Computed values

Interstitial O in cubic Y2O3 in Ia-3 (charge -1, spin 1/2, about C1 symmetry, nucleus: Y with 7 O at 2.29 to 2.40 Å, 2.36 Å from the atom with the most spin) was studied in HSE06 hybrid DFT (remark: this charge is never the stable one; the isotropic part lacks core polarization), where its smallest-magnitude principal component of A(⁸⁹Y) equals 2.23 MHz, its intermediate-magnitude principal value of the ⁸⁹Y hyperfine tensor equals 3.39 MHz and its largest-magnitude principal value of the ⁸⁹Y hyperfine tensor equals 3.53 MHz.
Within HSE06 hybrid DFT, Y on Si's site in alpha-quartz SiO2 in P3221 (charge +1, spin 1, about C1 symmetry, nucleus: Y with 7 O at 1.99 to 2.74 Å, part of the defect, 3.24 Å from the atom with the most spin) (remark: a lower, rearranged state exists; the isotropic part lacks core polarization) is found to have a smallest-magnitude principal component of A(⁸⁹Y) of 2.97 MHz, an intermediate-magnitude principal value of the ⁸⁹Y hyperfine tensor of 3.17 MHz and a largest-magnitude principal value of the ⁸⁹Y hyperfine tensor of 3.27 MHz.
Within HSE06 hybrid DFT, Y on the Ti site (YTi) in anatase titanium dioxide in #141 (charge +1, spin 1, about D2d symmetry, nucleus: Y with 6 O at 2.14 to 2.33 Å, part of the defect, 2.33 Å from the atom with the most spin) (remark: a lower, rearranged state exists; the isotropic part lacks core polarization) is found to have a smallest-magnitude principal component of A(⁸⁹Y) of 4.75 MHz, an intermediate-magnitude principal value of the ⁸⁹Y hyperfine tensor of 4.75 MHz and a largest-magnitude principal value of the ⁸⁹Y hyperfine tensor of 5.77 MHz.